r2SCAN, harmonic predicts that Ca2AsI (R-3m) (element: Ca) has a lowest optical phonon at Γ (negative if imaginary) by r2SCAN of 60 cm⁻¹, a highest phonon at Γ without the LO shift by r2SCAN of 233 cm⁻¹, a lowest phonon among the waves that double the cell (negative if imaginary) by r2SCAN of 43 cm⁻¹, a most imaginary phonon (negative, or 0 if there is none) by r2SCAN of 0 cm⁻¹, a top of the phonon spectrum by r2SCAN of 255 cm⁻¹ and a mean phonon frequency by r2SCAN of 133 cm⁻¹.

r2SCAN+U+rVV10, quasi-harmonic to first order predicts that Mn<sub>3</sub>Rb<sub>2</sub>Br<sub>8</sub> (R-3m) has a mean linear thermal expansion at 300 K by r2SCAN+U of 21.6 10⁻⁶/K, a mean Grüneisen parameter at 300 K by r2SCAN+U of 1.05 and a thermal pressure coefficient at 300 K by r2SCAN+U of 1.28 MPa/K.

r²SCAN gives an indium orthovanadate(010) slab (Cmcm) a surface energy of 0.87 J/m2.

r²SCAN predicts that GaZn<sub>3</sub>Ba<sub>4</sub> (Pmm2) has a density of 4.89 g/cm³, an energy above competing phases of 3 meV/atom, a cohesive energy of 2.19 eV/atom and a states at Fermi level of 0.65 per eV per atom.